Computed values

C4H9PO4Te in Pc
functional: r²SCAN+D3(BJ)
remark: doubtful
m_e*: 2.37 m₀